formula, case, method, remark, result
Ta(CH₃)₃(NH₃)Cl₂* → Ta(CH₃)₂(NH₃)Cl₂* + CH₃* on the N-terminated ε-TaN(101̄1) surface, -, harmonic transition-state theory on rev-vdW-DF2, "this method missed its lab check on barriers; the barrier may be far too high, as the path may not begin at the reactant's lowest pose", "lg(k_fwd/s⁻¹) at 200 °C 6.9; lg(k_fwd/s⁻¹) at 300 °C 8.1; lg(k_fwd/s⁻¹) at 400 °C 8.9; log10 of the reverse rate constant in s⁻¹ at 300 °C, per site at unit coverages -6.0"
the reaction RuO3(OH)* → RuO3* + OH* on Ru(10-11), -, harmonic transition-state theory on RPBE//rev-vdW-DF2, a bond is so stretched that an adsorbate may be little more than its pieces, lg(k_fwd/s⁻¹) at 200 °C 9.7; lg(k_fwd/s⁻¹) at 300 °C 10.4; lg(k_fwd/s⁻¹) at 400 °C 10.9
CH₃C(O)CHC(CH₂)O(ads) → CH₃C(O)CHCCH₂(ads) + O(ads) on Si-terminated IrSi(011) (axes b < a < c), -, harmonic transition-state theory on rev-vdW-DF2, this method missed its lab check on barriers, "lg(k_fwd/s⁻¹) at 200 °C -0.4; lg(k_fwd/s⁻¹) at 300 °C 2.2; lg(k_fwd/s⁻¹) at 400 °C 4.0; log10 of the reverse rate constant in s⁻¹ at 300 °C, per site at unit coverages 9.1"
dissociation of adsorbed CH₃N(CH₂)CHC(CH₂)O into adsorbed CH₂N(CH₂)CHC(CH₂)O and H on Cu(111), -, harmonic transition-state theory on r2SCAN+rVV10//rev-vdW-DF2, the same calculation in rev-vdW-DF2 missed its lab check on barriers, "lg(k_fwd/s⁻¹) at 200 °C 3.5; lg(k_fwd/s⁻¹) at 300 °C 5.1; lg(k_fwd/s⁻¹) at 400 °C 6.2; log10 of the reverse rate constant in s⁻¹ at 300 °C, per site at unit coverages 8.3"
dissociation of Al(iPr-AMD)Cl₂* into AlCl₂* and iPr-AMD* on the Al/Ni-terminated NiAl(110) surface, "iPr-amd: N,N'-diisopropylacetamidinate", harmonic transition-state theory on rev-vdW-DF2, this method missed its lab check on barriers, "lg(k_fwd/s⁻¹) at 200 °C 8.4; lg(k_fwd/s⁻¹) at 300 °C 9.2; lg(k_fwd/s⁻¹) at 400 °C 9.8; log10 of the reverse rate constant in s⁻¹ at 300 °C, per site at unit coverages 9.3; log10 of the reactive uptake coefficient per gas-surface collision at T = 300 °C -1.1"
CH₃CH₂CHC(ads) → CH₃CHCHC(ads) + H(ads) on Si-terminated CoSi₂(111), -, harmonic transition-state theory on rev-vdW-DF2, this method missed its lab check on barriers, "lg(k_fwd/s⁻¹) at 200 °C 3.5; lg(k_fwd/s⁻¹) at 300 °C 5.1; lg(k_fwd/s⁻¹) at 400 °C 6.2; log10 of the reverse rate constant in s⁻¹ at 300 °C, per site at unit coverages 5.3"
dissociation step *Al(CH₃)I₂ → *AlI₂ + *CH₃ on the (111) facet of Al₃Sc terminated by both Al and Sc, -, harmonic transition-state theory on RPBE//rev-vdW-DF2, -, "lg(k_fwd/s⁻¹) at 200 °C 0.7; lg(k_fwd/s⁻¹) at 300 °C 2.7; lg(k_fwd/s⁻¹) at 400 °C 4.0; log10 of the reverse rate constant in s⁻¹ at 300 °C, per site at unit coverages 7.7; log10 of the reactive uptake coefficient per gas-surface collision at T = 300 °C -5.3"
surface reaction CH₃N(a) → CH₃(a) + N(a) on the Si termination of hexagonal MoSi₂(101̄1), -, harmonic transition-state theory on rev-vdW-DF2, this method missed its lab check on barriers, "lg(k_fwd/s⁻¹) at 200 °C -8.5; lg(k_fwd/s⁻¹) at 300 °C -4.6; lg(k_fwd/s⁻¹) at 400 °C -1.8; log10 of the reverse rate constant in s⁻¹ at 300 °C, per site at unit coverages -4.4"